Simulation summary

formula	symmetry	case	method	result
Pb5Se3Te2	Immm	-	r2SCAN meta-GGA	longest Se bond length in the first coordination shell 3.182 Å
Hf3Se4Te2	C2/m, monoclinic	-4.5% equibiaxial strain in (100)	r²SCAN+D3(BJ)	longest Se bond length in the first coordination shell 2.680 Å; perpendicular strain ε_⊥ along the (100) normal 6.955 %
In4TeSe2S	Cm, monoclinic	-1.5% equibiaxial strain in (100)	r²SCAN+D3(BJ)	longest Se bond length in the first coordination shell 2.656 Å; perpendicular strain ε_⊥ along the (100) normal 1.137 %
TiHf2Se3S3	P1, triclinic	pressurized to 4.5 GPa	r²SCAN+D3(BJ)	longest Se bond length in the first coordination shell 2.637 Å; volume change -9.287 %